{"formula": "OSG (SiCOH) with two methyl groups per three Si atoms (modeled as Si27C18O45H54)", "case": "reaction Si-CH3 + HBr → Si-Br + CH4 of one molecule with one Si-CH3 bond, at one 1.83 Å bond picked as typical, with the attacked Si bonded to 3 O and 1 C, and the leaving C to 3 H and 1 Si at angles of 109°, 110° and 113° to the bond, in the product", "xc": "r2SCAN+rVV10", "remark": "the glass is a bond-switching model", "Si–Br_mol distance at the attacked Si [Å]": 2.19}